Computed values

gaseous Ru(allyl)Cl(CO)⁻, doublet, anion of: (allyl)(carbonyl)chlororuthenium by ωB97X-D3(BJ) -> minimum center–ligand bond length r(Ru–C) 1.844 angstrom, maximum Ru–C distance (central atom to ligand) 2.227 angstrom, r(Ru-Cl) 2.422 angstrom, angle C-Ru-Cl 99 °, C-Ru-allyl angle 128 degrees, Cl-Ru-allyl angle 132 degrees
gas-phase dissociative ionization e⁻ + GeCl4(py) → GeCl4 + pyridine⁺ + 2 e⁻, py: pyridine by r2SCAN-D4//ωB97X-D3(BJ) (remark: not checked against measurements) -> thermodynamic threshold energy at 0 K 8.99 eV
non-crystalline SiBCN with 8 atom % H (represented by Si28B24N54C8H10), one N2 molecule, at the minimum-energy site of one simulation cell, centre 2.71 Å from the closest atom of the guest-free glass, closest contact N···H = 2.45 Å by r2SCAN on r2SCAN+rVV10 geometries (remark: not checked against measurements; the glass is a bond-switching model; for the intact gas, which may also react with the glass) -> incorporation energy E_inc (free-gas reference, negative means bound) 0.11 eV
SiO2-on-Si3N4 structure, Si atom (bonded to 4 N at 1.67 to 1.82 Å; 3.1 Å from the defect's centre; 6.9 Å into the amorphous Si3N4 from the interface) at an N vacancy (charge +1; 4.6 Å into the amorphous Si3N4 from the interface) in a stack by PBEsol ΔSCF on HSE06 geometries (remark: atoms' shifts narrowly missed their lab check; one small model of the interface; the frozen core made Si's shifts 12% too large in test molecules) -> screening contribution to the Si 2p binding-energy shift with respect to the average inside the a-Si3N4 without the defect 0.00 eV